First-principles data

## SnSi5N8 (space group I-4)
evGW0@r2SCAN results
calculated smallest direct gap: 5.460 eV

## Al7Cu2Ni3Co2 (space group Amm2), (010) plane strained biaxially by -2%
MACE-MPA-0 (machine-learned potential) results
volume: 11.8 Å³ per atom